Computed values

HSE06 predicts that ordered ZnSn0.5Si0.5As2 (space group I-42m, tetragonal) (under biaxial strain of -1.6% in the (001) plane) has a computed energy gap of 0.81 eV.
rVV10 gives Hf2TiS5Se (space group Cm, monoclinic) a lowest optical phonon frequency at Γ (imaginary shown as negative) of -70.53 cm-1.
rSCAN predicts that YScCdAg (space group F-43m, cubic) has a density of states N(E) averaged over approximately E_F ± 0.2 eV of 0.765 states/eV per atom and a Fermi-surface average of v_F of 4.313 10⁵ m/s.
HSE06 predicts that Y6BiO12 (space group R-3, rhombohedral) (-0.8% [0001] uniaxial strain) has a V/N of 13.8 Å³/atom.
PBEsol predicts that V4AgAlC2 (space group P-6m2) has a V/N of 12.0 Å³/atom.
HSE06 predicts that Ga2Al4N5P (space group P3m1, trigonal) has an elastic stiffness constant C33 of 342.1 GPa, an elastic stiffness constant C44 of 81.75 GPa, a Poisson's ratio (Hill) of 0.268, an empirical-model Hv of 14.26 GPa, an aggregate compressional wave velocity V_P of 8.622 km/s and a polycrystalline transverse sound velocity of 4.852 km/s.
PBEsol gives SnPb2SiO8 (space group P2/m) an E_f of -1.44 eV/atom.
PBEsol predicts that GaTaO4 (space group Cmmm, orthorhombic) (+3% strain along [010], no Poisson relaxation) has a total energy per atom referenced to zero strain of 7.032 meV/atom and an applied uniaxial stress (σ > 0 for tension) of 6.770 GPa.
HSE06 gives Fe3Pt6MnNi2 (space group C2/m, monoclinic) (remark: not the ground state) an E_f of -0.53 eV/atom.
SG4 gives Sr2N2Cl (space group C2/c, monoclinic) a density of states N(E) averaged over approximately E_F ± 0.2 eV of 0.441 states/eV per atom.
r2SCAN predicts that Ag3HfF7 (space group Cm, monoclinic) has a computed minimum direct band gap of 2.059 eV.
HSE06 gives Y2InTaO7 (space group Ama2, orthorhombic) a computed minimum direct band gap of 5.009 eV.
optB88-vdW predicts that TiNbVW (space group F-43m, cubic) (under biaxial strain of +0.75% in the (001) plane) has a density of states N(E) averaged over approximately E_F ± 0.2 eV of 1.713 states/eV per atom, a Fermi-surface average of v_F of 3.734 10⁵ m/s, a total energy per atom referenced to zero strain of 1.658 meV/atom and a ⟨σ_∥⟩ (tension positive) of 1.856 GPa.
HSE06 gives FeB (space group Cmcm, orthorhombic) (remark: doubtful; without LO-TO splitting) a maximum zone-center phonon frequency (no LO-TO splitting) of 847 cm-1.
HSE06 gives Hf3TaCN3 (space group P3m1) a density of states N(E) averaged over approximately E_F ± 0.2 eV of 0.205 states/eV per atom.
HLE17 gives VWTaO6 (space group P42nm) (remark: not the ground state) a computed energy gap of 0.00 eV.